First-principles data

r²SCAN and HSE06 predicts that Sr2CaIrO6 (P21/c) has a maximum polar LO phonon wavenumber of 734 cm⁻¹.
r²SCAN and r²SCAN+rVV10 predicts that copper(I) tetrabromoaluminate (P-42c) has a maximum polar LO phonon wavenumber of 414 cm⁻¹.
DFT (r2SCAN) predicts that niobium oxytrifluoride (P2_12_12_1) has a maximum polar LO phonon wavenumber of 1008 cm⁻¹.
r²SCAN+U and HSE06 predicts that MnP2O6 (C2/c) has a maximum polar LO phonon wavenumber of 1336 cm⁻¹.
r²SCAN and r²SCAN+rVV10 gives Ba2MgSnS5 (Cmc2_1) a maximum polar LO phonon wavenumber of 385 cm⁻¹.
DFT (r2SCAN) predicts that antimony(III,V) oxide (Pna2_1) has a maximum polar LO phonon wavenumber of 814 cm⁻¹.
DFT (r2SCAN) predicts that CaSnO2S (P4mm) has a maximum polar LO phonon wavenumber of 680 cm⁻¹.
DFT (r2SCAN) predicts that tin(II) orthophosphate (P2_1/c) has a maximum polar LO phonon wavenumber of 1154 cm⁻¹.
DFT (r2SCAN) predicts that CsSb(PO4)2 (P-3) has a maximum polar LO phonon wavenumber of 1281 cm⁻¹.
r²SCAN and r²SCAN+rVV10 predicts that Sr6P3N (R-3) has a maximum polar LO phonon wavenumber of 368 cm⁻¹.
DFT (r2SCAN) gives Hf(AsO4)F (C2/m) a maximum polar LO phonon wavenumber of 1056 cm⁻¹.
DFT (r2SCAN) gives Ba2Ag2TeSeF2 (P4mm) a maximum polar LO phonon wavenumber of 325 cm⁻¹.
DFT (r2SCAN) gives MgPt(BO3)2 (R-3) a maximum polar LO phonon wavenumber of 1382 cm⁻¹.
DFT (r2SCAN) gives thorium nitride fluoride (R-3m) a maximum polar LO phonon wavenumber of 629 cm⁻¹.
DFT (r2SCAN) predicts that Cu2SiSe2S (Cmc2_1) has a maximum polar LO phonon wavenumber of 464 cm⁻¹.
DFT (r2SCAN) predicts that monoclinic SrBiO3 has a maximum polar LO phonon wavenumber of 540 cm⁻¹.